## carbon diffusion along the Σ5 (210)[001] symmetric tilt grain boundary in fcc copper
RPBE results
remark: the same calculation in r2SCAN missed its lab check
migration barrier of the interstitial C (along [001]): 0.46 eV
migration barrier of the interstitial C (along [1-20]): 0.71 eV

## C diffusion along the coincidence interface of Ir(111) with N-terminated WC-type TaN(0001), matched at 16:13 surface cells, rotated by 13.9°, TaN strained by 2.7% and 2.7%
RPBE results
remark: the same calculation in r2SCAN missed its lab check; an idealized interface
migration barrier of the interstitial C (along [-101]): 1.08 eV
migration barrier of the interstitial C (along [1-21]): 1.08 eV

## C diffusion along the Σ9 (114)[1-10] symmetric tilt grain boundary in fcc Rh
RPBE results
remark: the same calculation in r2SCAN missed its lab check
migration barrier of the interstitial C (along [1-10]): 0.77 eV
migration barrier of the interstitial C (along [22-1]): 1.79 eV

## C diffusion along the coincidence interface of Cu(111) with two sheets of 2H-MoS2, matched at 19:12 surface cells, rotated by 6.6°, MoS2 strained by -0.2% and -0.2%
RPBE+D4 results
remark: the same calculation in r2SCAN missed its lab check; an idealized interface
migration barrier of the interstitial C (along [-101]): 0.94 eV
migration barrier of the interstitial C (along [1-21]): 0.94 eV